At the PBEsol on rescaled r2SCAN geometries level, (111) cleavage through a layer of substitutional Be on Rh sites in Rh (Fm3̄m, cubic) (4.0 Be per nm² or 1 per 4 primitive cells of the plane, neutral cell, cut between atomic planes 2.19 Å apart) (remark: the same calculation in r2SCAN missed its lab check; may be of another magnetic state) shows a change in relaxed work of separation per Be atom (bulk-to-surface segregation energy, negative if embrittling) of -0.11 eV and a relative change in relaxed cleavage energy compared with the pristine crystal of -1.5 %.